Task: estimate the rVV10 result for P substituting for As (3-fold site) in As2Te3 (P-1) (1 in 20).
Answer: a 4.125 angstrom, b-axis lattice constant 7.559 angstrom, c-axis lattice parameter 10.20 angstrom, average of the 3 shortest interatomic distances from the doping site 2.635 angstrom and change in cell volume per atom -0.250 %

Q: What does DFT-r2SCAN give for YRhPdIn (F-43m)?
A: The a is 6.680 angstrom, the calculated density is 9.205 g/cm³, the avg. NN distance rNN is 2.892 angstrom and the shortest nearest-neighbor distance is 2.892 angstrom.

Task: estimate the DFT-r2SCAN result for As at the Sb position (As_Sb) in Mg2Pt5Sb (Pbam) (1 in 4).
Answer: a 5.654 angstrom, b-axis lattice constant 11.07 angstrom, c-axis lattice parameter 4.030 angstrom, average of the 12 shortest interatomic distances from the doping site 2.820 angstrom and change in cell volume per atom -1.080 %

Q: What does DFT-r2SCAN give for LaAuSi (P6_3/mmc)?
A: The a is 4.365 angstrom and the c-axis lattice parameter is 8.515 angstrom.

Task: estimate the DFT-PBEsol result for Br at the O position (Br_O) (6-fold site) in Sr6HfO8 (Fm-3m) (6.25% Br).
Answer: a 10.23 angstrom, average of the 6 shortest interatomic distances from the doping site 2.759 angstrom and change in cell volume per atom 5.048 %

Q: What does DFT-r2SCAN give for CaZrCu2 (P4/mmm)?
A: The a is 3.377 angstrom and the c-axis lattice parameter is 6.879 angstrom.

Q: What does DFT-r2SCAN give for Bi at the Se position (Bi_Se) in Ba2Ag2SeTeF2 (P4mm) (1 in 4)?
A: The a is 4.472 angstrom, the c-axis lattice parameter is 9.693 angstrom, the average of the 4 shortest interatomic distances from the doping site is 2.853 angstrom and the change in cell volume per atom is 1.884 %.

Q: What does DFT-PBEsol give for Gd substituting for Nb (4-fold site) in Nb3Si2 (P4/mbm) (1 in 18)?
A: The a is 6.770 angstrom, the c-axis lattice parameter is 3.465 angstrom, the average of the 4 shortest interatomic distances from the doping site is 2.733 angstrom and the change in cell volume per atom is 1.742 %.

Q: What does DFT-PBEsol give for a (10-10) film of YRhZn (about 12 Å thick (on the ordered crystal's own axes))?
A: The a is 3.833 angstrom, the b-axis lattice constant is 7.039 angstrom, the avg. NN distance rNN is 2.664 angstrom and the thickness between the outermost atoms is 10.77 angstrom.

Q: What does DFT-r2SCAN give for Mo substituting for Ta in theta-TaN (P-6m2) (1 in 18)?
A: The a is 2.933 angstrom, the c-axis lattice parameter is 2.879 angstrom, the average of the 6 shortest interatomic distances from the doping site is 2.222 angstrom and the change in cell volume per atom is -0.394 %.

Q: What does DFT-r2SCAN give for Ti at the Mo position (Ti_Mo) in V7Mo (R-3m) (1 in 4)?
A: The a is 8.466 angstrom, the c-axis lattice parameter is 10.49 angstrom, the average of the 14 shortest interatomic distances from the doping site is 2.785 angstrom and the change in cell volume per atom is 0.258 %.

Task: estimate the DFT-r2SCAN result for B at the Al position (B_Al) in Ga3AlAs2Sb2 (Cmm2) (1 in 4).
Answer: a 8.280 angstrom, b-axis lattice constant 8.267 angstrom, c-axis lattice parameter 5.858 angstrom, average of the 4 shortest interatomic distances from the doping site 2.256 angstrom and change in cell volume per atom -2.913 %

Q: What does r2SCAN+rVV10 give for NbW3S3Se5 (Pm)?
A: The a is 5.698 angstrom, the b-axis lattice constant is 3.294 angstrom and the c-axis lattice parameter is 12.83 angstrom.

Task: estimate the DFT-r2SCAN result for Sn at the P position (Sn_P) (next to 4 Ga) in Ga2Al4N3P3 (P3m1) (1 in 12).
Answer: a 3.499 angstrom, c-axis lattice parameter 17.37 angstrom, average of the 4 shortest interatomic distances from the doping site 2.494 angstrom and change in cell volume per atom 1.345 %

Task: estimate the r2SCAN+D3(BJ) result for Si substituting for P in TiP2O6F2 (P-3) (1 in 6).
Answer: a 5.262 angstrom, c-axis lattice parameter 5.866 angstrom, average of the 4 shortest interatomic distances from the doping site 1.600 angstrom and change in cell volume per atom -0.400 %

Task: estimate the DFT-HSE06 result for Ga at the Al position (Ga_Al) in hexagonal CsAlF4 (1 in 6).
Answer: a 9.589 angstrom, c-axis lattice parameter 3.756 angstrom, average of the 6 shortest interatomic distances from the doping site 1.894 angstrom and change in cell volume per atom 1.176 %